Simulation summary

Within r2SCAN+D3(BJ), As on the Te site (site 2 of 4) in trigonal ordered In$_{0.125}$Ga$_{0.875}$Te$_{0.5}$S$_{0.5}$ (space group P3m1) (1 in 12) is found to have a ΔE$_{sub}$ of 0.90 eV. As on the Si site (4-fold site) in orthorhombic lanthanum titanium rhodium silicide (La$_{2}$TiRh$_{4}$Si$_{3}$) (space group C222) (1 in 9) was studied in SOGGA (remark: doubtful: it includes the strain energy of another functional's geometry), where its ΔE$_{sub}$ equals 0.00 eV.